Calculated properties

wurtzite GaN, Sn–vacancy defect pair ($\mathrm{Sn_{Ga}}$–$\mathrm{V_{Ga}}$), charge 0, spin 1, about Cs symmetry, nucleus: Ga with 4 N at 1.92 to 1.96 Å, 1.92 Å from the atom with the most spin, mean of 2 alike by HSE06 (remark: the isotropic part lacks core polarization) -> gallium-69 contact hyperfine constant -51.8 MHz, b(⁶⁹Ga) (axial hf term, A∥ = a + 2b) 0.47 MHz
baddeleyite-type HfO$_2$, Br substituting for O ($\mathrm{Br_{O}}$), substitutional on Wyckoff letter e (multiplicity 4), CN(Hf) = 3, CN(O) = 1, overall mean neighbour distance 2.19 Å by HSE06 -> closest bromine–oxygen distance, charge state +3 1.98 Å, Br dopant offset from the lattice site at q = +3 1.54 Å
beta-Ga$_2$O$_3$ (space group C2/m), In–vacancy defect pair ($\mathrm{In_{Ga}}$–$\mathrm{V_{O}}$), charge +1, spin 1/2, on the Ga site with 4 O at a mean 1.84 Å and the O site with 3 Ga at a mean 1.91 Å, about Cs symmetry, nucleus: Ga with 6 O at 1.92 to 2.08 Å, 3.53 Å from the atom with the most spin, mean of 2 alike by DD-PBE0 on HSE06 geometries (remark: this charge is never the stable one; the isotropic part lacks core polarization) -> gallium-69 contact hyperfine constant 23.3 MHz, b(⁶⁹Ga) (axial hf term, A∥ = a + 2b) 1.09 MHz
gaseous ZrF4(py), name: tetrafluoro(pyridine)zirconium by binary-encounter-Bethe (BEB) theory on G0W0 levels//ωB97X-D3(BJ) (remark: not checked against measurements) -> peak electron-impact total ionization cross section (TICS) 20.7 Å², incident electron energy at maximum ionization cross section 93 eV
dissociation of adsorbed CH$_3$N(CH$_2$)CHCH into adsorbed CH$_3$N(CH)CHCH and H on the Co/Si-terminated CoSi$_2$(110) surface by harmonic transition-state theory on RPBE//rev-vdW-DF2 -> decadic logarithm of the forward rate coefficient in s⁻¹ at 200 °C 12.3, decadic logarithm of the forward rate coefficient in s⁻¹ at 300 °C 12.6, decadic logarithm of the forward rate coefficient in s⁻¹ at 400 °C 12.9, log10 of the backward rate constant in site⁻¹ s⁻¹ at 300 °C and unit coverages 8.7
acetylacetone (enol) adsorbed on α-quartz SiO2(0001) with 9.7 F per nm², adsorbed without dissociation, 0.70/nm² by r2SCAN+rVV10 -> shortest nonbonded distance from O of the adsorbed species to F of the substrate surface 2.69 Å
gaseous AlCl(OH2), name: aquachloroaluminium by binary-encounter-Bethe (BEB) theory on Hartree-Fock orbitals with an ωB97M-V threshold (remark: this method missed its lab check) -> peak electron-impact total ionization cross section (TICS) 9.10 Å²
a-InGaO (In:Ga = 1:1), Ga atom (bonded to 4 O; to 5 O without the defect; 2.29 Å from the defect) at an O vacancy (charge +2; the missing O was bonded to 1 In and 3 Ga; nearest metals Ga at 2.2 Å, Ga at 2.3 Å, Ga at 2.3 Å, In at 2.7 Å and Ga at 3.0 Å) by LAK on r2SCAN geometries (remark: such values missed their lab check; a learned potential made the glass) -> ⁷¹Ga quadrupole coupling C_Q (eQV_zz/h) 32.5 MHz